Calculated properties

Formula, Symmetry, Case, Functional, Result, experiment
Ba₆Ni₅O₁₅, No. 155, +2% biaxial strain in the (10-10) plane, r²SCAN, unit-cell edge length c 12.99 Å; ρ_calc 6.067 g/cm^3; nearest-neighbor distance averaged over all atoms 2.049 Å; shortest Ni–neighbor distance in the first coordination shell 1.841 Å; maximum first-shell bond length around nickel 2.180 Å; lattice strain perpendicular to the (10-10) planes -1.483 %, "unstrained Ba6Ni5O15 (R32): a = 9.889, c = 12.867 Å"
PuSb, No. 194, -, HSE, theoretical band-gap energy 0.00 eV, -